Calculated properties

At the r2SCAN with spin–orbit coupling + Boltzmann transport with a constant relaxation time level, LiRhAl2 [Fm-3m] (r2SCAN structure) (remark: the same calculation in r2SCAN missed its lab check on Hall coefficients for a constant mean free path) shows an ordinary low-field Hall coefficient RH at 295 K (negative for electrons) of 0.713 ×10⁻¹⁰ m³/C.

According to r2SCAN meta-GGA, a Zn atom (bonded to 5 O; 3.82 Å from the defect) at an O vacancy (charge +2; the missing O was bonded to 2 In, 1 Ga and 1 Zn; nearest metals In at 2.4 Å, In at 2.5 Å, Zn at 2.5 Å, Ga at 2.9 Å and Ga at 3.4 Å) in a-InGaZnO4 (cooling rate 3 K/ps) (remark: not checked against measurements; a learned potential made the glass; without the cell's charged background, about 0.2 eV higher per unit of positive charge; with the core hole its sign may differ) has a Zn 1s binding energy shift in the initial-state approximation, relative to the Zn mean in the pristine film of -0.26 eV and an initial-state chemical shift of the Zn 1s XPS binding energy from the same atom's defect-free value of -0.19 eV.

According to PBEsol on rescaled r2SCAN geometries, a free-standing 1.19 nm thick (001) film of PtSi [Pnma] (16 atomic layers, both faces Si-terminated and cut 0.66 Å above the next Pt layer, 300 K, current along [010]) (remark: not checked against measurements) has a ballistic conductance per unit width for a Fermi level shift of -0.2 eV of 7.97 G₀/nm, a ballistic conductance per unit width for a Fermi level shift of -0.1 eV of 7.52 G₀/nm, a ballistic conductance per unit width for a Fermi level shift of +0.1 eV of 6.77 G₀/nm and a ballistic conductance per unit width for a Fermi level shift of +0.2 eV of 7.83 G₀/nm.

According to rev-vdW-DF2//r2SCAN+rVV10, ReF6 adsorbed on the hydroxylated (0001) surface of α-Al2O3, with 15.3 bridging OH groups per nm² (coverage 0.73 per nm², intact) (remark: not checked against measurements; a bond of the surface opens) has an adsorption energy, negative when adsorption is favourable of -0.98 eV.

At the harmonic transition-state theory on RPBE//rev-vdW-DF2 level, the reaction Mo((CH3)3CN)2(HN(CH3)2)(N(CH3)2)(NH)* → Mo((CH3)3CN)2(N(CH3)2)(NH)* + HN(CH3)2* on Mo/N-terminated β-Mo2N(001) (remark: the program warned about an electronic state) shows a 300 °C reverse rate constant per site at unit coverages, log10(k/s⁻¹) of -5.4.

According to scalar-relativistic MP2, the isolated neutral Sc–Ru diatomic system (lowest electronic state found, relative to the separate atoms) (remark: not checked against measurements) has an energy relative to the separated atoms at R = 0.3 Å of 6408.5 eV, an energy relative to the separated atoms at R = 0.35 Å of 4315.2 eV, an energy relative to the separated atoms at R = 0.4 Å of 2999.1 eV, an energy relative to the separated atoms at R = 0.45 Å of 2157.0 eV, an energy relative to the separated atoms at R = 0.5 Å of 1588.6 eV and an energy relative to the separated atoms at R = 0.6 Å of 908.7 eV.

According to RPBE//rev-vdW-DF2, the elementary step *MoOCl3 → *MoCl3 + *O on tetragonal-phase MoSi2(110) with mixed Mo/Si termination (remark: no saddle, as the path falls straight to the products) has an energy of the highest point on the proposed path relative to the adsorbed reactant of 0.70 eV and a highest energy on the proposed pathway, relative to the vapor-phase reactant of -2.03 eV.

According to binary-encounter-Bethe (BEB) theory on Hartree-Fock orbitals with an ωB97M-V threshold, gaseous GeCl3(OtBu) (name: (tert-butoxy)trichlorogermane) (remark: not checked against measurements) has a total ionisation cross section σ_ion for 100 eV electrons of 22.1 Å², a total ionisation cross section σ_ion for 200 eV electrons of 17.6 Å², a total ionisation cross section σ_ion for 500 eV electrons of 10.3 Å² and a total ionisation cross section σ_ion for 1000 eV electrons of 6.23 Å².

According to optB88-vdW//rev-vdW-DF2, the loss of the acac ligand from Al(acac)Cl2* yielding AlCl2* + acac* on the Al/Ir termination of IrAl(110) (acac: acetylacetonate) (remark: the same calculation in rev-vdW-DF2 missed its lab check) has a barrier height from the adsorbed reactant to the transition state of 1.01 eV and a transition-state level on the energy profile, with the gas-phase reactant as zero of -0.78 eV.

At the transition-state theory on rev-vdW-DF2//r2SCAN+rVV10 level, HfCl4 adsorbed on a full inhibitor layer of benzotriazole (bound by benzotriazole + OH* → C6H4N3* + H2O; 2.1 per nm²), less one molecule per cell, on amorphous SiO2 surface bearing 4.1 OH groups per nm² (1.45 nm² cell) (remark: not checked against measurements; one patch of a glass that a learned potential made; the reference layer relaxed to a lower form; the slab has a lower form; with estimated vibrations) shows an Arrhenius E_des for intact molecular desorption at 250 °C of 1.14 eV, a log10 of the rate coefficient for molecular desorption in s⁻¹ at 150 °C of 3.5, a log10 of the rate coefficient for molecular desorption in s⁻¹ at 250 °C of 6.1 and a log10 of the rate coefficient for molecular desorption in s⁻¹ at 350 °C of 7.9.

According to RPBE//rev-vdW-DF2, Al(CH3)3Cl(ads) + Ti(CH3)Cl2(ads) → Ti(CH3)2Cl2(ads) + Al(CH3)2Cl(ads) on Al-terminated γ-TiAl(110) (remark: may include the slab's own magnetism; the saddle is only one stage's, and another may be higher; DFT didn't follow the whole path) has an Ea relative to separately adsorbed reactants of 0.46 eV.

According to transition-state theory on r2SCAN+rVV10, the reaction Mo(CO)6 → Mo(CO)5* + CO* at a full inhibitor layer of butylamine (bound by BuNH2 → C4H10N* + ½ H2; 6.1 per nm²), less one molecule per cell, on bare W(110) (1.48 nm² cell, gas at 10 Pa) (remark: not checked against measurements; from a constrained structure, not a true saddle; the inhibitors move aside, over an unknown barrier; the top may be a constrained point on the way into the layer; with estimated vibrations) has a lg(r_net / s⁻¹) per site, competing pathways excluded, T = 150 °C of -30.2, a lg(r_net / s⁻¹) per site, competing pathways excluded, T = 250 °C of -24.8 and a lg(r_net / s⁻¹) per site, competing pathways excluded, T = 350 °C of -21.2.